| Compound | Symmetry | Theory | Remark | Energy relative to the composition-weighted average of AlP and BP in their F-43m forms [meV/atom] |
|---|---|---|---|---|
| AlB<sub>3</sub>P<sub>4</sub> | P-43m | DFT-PBEsol | - | 258.2 |
| AlBP<sub>2</sub> | P-4m2 | DFT (r2SCAN) | doubtful: the cell and its end members may not have kept one structure | 278.1 |